formula  space group  system  theory  remark  highest zone-center phonon [cm⁻¹]
Ba2SrSnO  P4/mmm  -  vdW-DF-cx  without LO-TO splitting  211
ZnAg<sub>3</sub>Zr<sub>4</sub>Bi<sub>4</sub>  I4mm  -  PET-OMat-S (machine-learned potential)  without LO-TO splitting  213
Hf<sub>3</sub>NiN  Cmcm  -  PET-OMat-S (machine-learned potential)  without LO-TO splitting  499
Ag<sub>2</sub>CdSiSSe<sub>3</sub>  Cm  -  DFT (PBEsol)  without LO-TO splitting  462
CaLa<sub>2</sub>Zn  P4/mmm  biaxially strained by +0.8% in the (100) plane  hybrid DFT (HSE06)  without LO-TO splitting  138
SrCd<sub>2</sub>Bi<sub>2</sub>  P-3m1  -  DFT (PBEsol)  without LO-TO splitting  118
InGa<sub>2</sub>Te<sub>2</sub>Se  Cm  biaxially strained by +3% in the (001) plane  rVV10  without LO-TO splitting  251
ordered Mg<sub>0.6</sub>Hg<sub>0.4</sub>Te  R3m  at p = 1 GPa  PET-MAD-S 1.6 (machine-learned potential)  without LO-TO splitting  289